First-principles data

Task: estimate the DFT-PBEsol result for Na$_2$InBiBr$_6$ in R3.
Answer: lowest q = 0 optical phonon frequency ν$_{opt}$ (minus sign if imaginary) 34.81 cm^-1

Task: estimate the DFT-r2SCAN result for FeCuGe in Cmcm (using the FeCuSi cell parameters).
Answer: near-Fermi-level density of states (DOS, window half-width ≈ 0.4 eV) 0.434 states/eV per atom and largest local magnetic moment (spin contribution) 2.454 μ_B

Task: estimate the MACE-MPA-0 (machine-learned potential) result for Sc$_3$CoAg$_2$ in P4/mmm.
Answer: elastic stiffness constant C$_{44}$ 42.24 GPa, Voigt-Reuss-Hill Poisson ratio ν$_{VRH}$ 0.314, polycrystalline longitudinal elastic wave velocity v$_l$ 4.558 km s⁻¹, transverse wave speed c$_T$ in a polycrystalline solid 2.375 km s⁻¹ and Debye temperature from elastic wave velocities 299.0 K

Task: estimate the PET-OMat-S (machine-learned potential) result for YHf$_4$Fe$_5$ in P4/mmm (remark: without LO-TO splitting).
Answer: top zone-centre optical mode 240 cm^-1

Task: estimate the DFT-r2SCAN result for LiMgCu12Al2 in Imm2 (-1.6% biaxial strain in the (010) plane).
Answer: unit-cell edge length a 5.083 angstrom, cell parameter along the b axis 8.522 angstrom, c 8.770 angstrom, crystallographic density D$_x$ 7.411 g/cm^3, average nearest-neighbor distance 2.506 angstrom and smallest first-neighbour distance of lithium 2.497 angstrom

Task: estimate the DFT-PBEsol result for Sc3AlN4 in P2/m.
Answer: energy difference ΔE with respect to the P21/m ordered configuration 21.71 meV/atom

Task: estimate the DFT-PBEsol result for TaCoNi$_2$ in I4/mmm.
Answer: computed bandgap 0.00 eV

Task: estimate the DFT-PBEsol result for Mn5Co6Si in Immm.
Answer: cell volume per atom 11.0 Å³/atom

Q: What does DFT-PBEsol give for Ti2Zr2O in P4/mmm?
A: The near-Fermi-level density of states (DOS, window half-width ≈ 0.2 eV) is 1.098 states/eV per atom.

Q: What does CHGNet 0.3.0 (machine-learned potential) give for Sc3SbIn2F14 in Imm2 (at 10 GPa)?
A: The cell volume per atom is 13.8 Å³/atom.

As measured, Sc2Si2O7 (C2/m) at ambient pressure has a refractive index of 1.785 (at 589 nm, middle principal value).
Task: estimate the HSE06+BSE result for thortveitite (Sc$_2$Si$_2$O$_7$) in C2/m (under an applied pressure of 7.5 GPa).
Answer: E$_b$^exc of the direct-exciton ground state 1.138 eV, lowest optically allowed excitonic transition energy 6.081 eV and n$_{BSE}$(589 nm) 1.876

Task: estimate the r2SCAN+rVV10 result for MgFeSn$_2$O$_6$ in R3.
Answer: computed bandgap 0.00 eV